Computed values

Crystal; Symmetry; Case; Method; Calculated Eg (direct) [eV]
Al3In2N5; #166; -; PBEsol; 2.344
Ga2InN3; #44; under biaxial strain of +1% in the (100) plane; HSE06; 1.752
InKO2; #160; -; LDA (VWN); 2.191
KNaPb2Br6; R3; +1.6% uniaxial strain along [1-100]; BEEF-vdW; 3.003